First-principles data

With PBE, we obtain for monoclinic Ge2 Si4 W3 in C2/m, #12 a lowest q = 0 optical phonon frequency ν_opt (minus sign if imaginary) of 107.3 1/cm.

Calculations on monoclinic C1 Ge5 Si5 Sn1 in Pm, #6 with r2SCAN yield an average DOS within approximately ±0.4 eV of the Fermi level of 0.096 states/eV per atom and an enthalpy of mixing ΔH_mix from the Pm end members SnSi5Ge6 and SnSi5C6 of 184.0 meV atom⁻¹.

Calculations on the (100) surface of Th2S3-type Ti2O3 in Pnma (11.7 Å film) with SevenNet-l3i5 (machine-learned potential) yield an E_surf of 1.20 J/m2.

Calculations on orthorhombic ordered Mg0.25Zn0.75O in Amm2, #38 with PET-OMAD-S (machine-learned potential) yield an average volume per atom of 12.4 A^3/atom.

Calculations on tetragonal ordered Mg0.5Cd0.5Se (110) in I-42d, #122 (film 17.0 angstroms in thickness) with r2SCAN (remark: doubtful: it includes the strain energy of another functional's geometry) yield an E_surf of 0.46 J/m2.

Calculations on 4H-silicon carbide (10-10) (8.0 Å thick hydrogen-passivated film) with PBE+D3 yield a VBM depth below vacuum of 5.07 eV.

With PBEsol, we obtain for monoclinic Au1 Cu3 Sn4 (010) in C2/m, #12 (film 8.4 angstroms in thickness) an average DOS within approximately ±0.2 eV of the Fermi level of 0.455 states/eV per atom.

With PBE, we obtain for the (010) surface of PdNiGe in Amm2 (11.1 Å film) an average DOS within approximately ±0.2 eV of the Fermi level of 0.400 states/eV per atom.

Calculations on γ′-Cu3Al (100) (film 8.5 angstroms in thickness) with PBE yield a WF of 4.77 eV.

Calculations on a sheet of 1T-SnSe2 in P-3m1 (4 layers) with PBEsol+D3(BJ) yield a cleavage energy of 0.68 J/m2.

With LDA, we obtain for the (100) surface of CoMnAs2 in Pmn21 (6.9 Å film) a WF of 4.80 eV.

With PBE0@PBE, we obtain for phenacite-type germanium nitride a calculated E_g^dir of 4.370 eV.